First-principles data

Formula & Space group & Method & Mean atomic volume [Å^3/atom] \\
\hline
RbSnAs & #186 & DFT (r2SCAN) & 33.8 \\